Crystal	Space group	System	Method	Remark	Result
SrMgTa2N4	I-4m2	-	DFT (PBE)	-	electronic density of states near the Fermi level (within about 0.2 eV) 0.350 states/eV per atom
CaMgPI	No. 160	-	PBE+D3(BJ)	-	atomic volume 25.8 Å^3/atom
TlI	-	free-standing 2D crystal, both in-plane lattice constants changed by +6%	r2SCAN+rVV10	-	strain energy 33.75 meV per atom; mean in-plane 2D stress (positive = tensile) 1.270 N/m
FePtNi6	No. 225	under uniaxial strain of -3% in the [111] direction	DFT (PBEsol)	-	lattice parameter a 7.068 Å; crystallographic density D_x 11.36 g/cc; average nearest-neighbour interatomic distance 2.467 Å; d_min(Ni–first shell) 2.467 Å; longest center-to-vertex distance in the Ni coordination polyhedron 2.530 Å; mean lateral strain ε_lat 0.811 %
MgZn6O7	No. 160	-	DFT (PBEsol)	-	electron effective mass 0.15 mₑ
Hg2STe	No. 115	-	PBE+D3	doubtful	C11 69.27 GPa; C12 30.12 GPa; C13 41.88 GPa; C33 54.56 GPa; C44 -11.28 GPa
CuAu-ordered InGaSb2	-	-	DFT (PBE)	-	atomic volume 33.0 Å^3/atom
YPb2NbO6	P4/mmm	on the lattice of ScPb2NbO6	r2SCAN meta-GGA	doubtful	electron effective mass 0.48 mₑ